DFT results

Within hybrid DFT (HSE06), a tetragonal CuSrSF(100) slab (P4/nmm, tetragonal) (13.6 Å film) is found to have an ionization potential of 4.4 eV.
A (100)-oriented slab of Ga3Pt2Mg4 (about 14 Å thick (on the ordered crystal's own axes), with Al for the outermost Mg) was studied in rVV10, where its work function equals 4.2 eV.
Within r2SCAN+rVV10, Fe substituting for Co in Li2CoSnS4 (Pc) (1 in 4) (remark: doubtful: it includes the strain energy of another functional's geometry) is found to have a substitution energy of -0.1 eV.
Within vdW-DF2, As on the C site in orthorhombic BaNCOI (Pnma, orthorhombic) (1 in 8) is found to have a net spin moment of the cell of 1.003 μB and a largest spin moment on one atom of 0.304 μB.
Within N12, cubic SnRhZrLi (F-43m, cubic) is found to have a mean electronic relative permittivity of 18.32, a long-wavelength refractive index (mean over directions) of 4.280 and a birefringence (extraordinary less ordinary index) of 0.000.
Sr on the Ti site in MgAgAs-type PtTiGe (1 in 8) was studied in AM05 (remark: doubtful: it includes the strain energy of another functional's geometry), where its substitution energy equals 2.9 eV.
Within DFT (r2SCAN), a tetragonal Ti2TaO6(001) slab (P4_2/mnm, tetragonal) (13.4 Å film) is found to have a net magnetic moment of 0.1 μB per atom.
Ba3ZnInGe2 (C2/c) was studied in PET-MAD-S 1.6 (machine-learned potential), where its shear modulus (Hill average) equals 19.72 GPa, its Young's modulus (Hill average) equals 49.70 GPa, its highest zone-centre vibration of the computed cell equals 183.3 cm⁻¹, its energy of mixing from Ba3Zn2Ge2 and Ba3In2Ge2 in the Immm structure equals -12.49 meV/atom, its Poisson's ratio (Hill average) equals 0.261 and its longitudinal speed of sound in a polycrystal equals 3.368 km/s.
Within hybrid DFT (HSE06), Ge substituting for Al in InAlPAs (I212121) (1 in 8) (remark: doubtful: it includes the strain energy of another functional's geometry) is found to have a substitution energy of 2.3 eV.
Within BEEF-vdW, a tetragonal AlRu3Nb2(110) slab (P4/mmm, tetragonal) (8.7 Å film) (remark: doubtful) is found to have a density of states within about 0.2 eV of the Fermi level of 0.531 states/eV per atom.
A neutral Mg-on-Sn antisite in rhombohedral SnCuAu4Mg2 (R-3m, rhombohedral) (32-atom cell) was studied in AM05, where its density of states within about 0.4 eV of the Fermi level equals 0.278 states/eV per atom.
Sn on the Ge site (site 1 of 3) in orthorhombic NiIr3Ca2Ge4 (C222, orthorhombic) (1 in 12) was studied in rMS-RPBEl (remark: doubtful: it includes the strain energy of another functional's geometry), where its substitution energy equals 0.6 eV.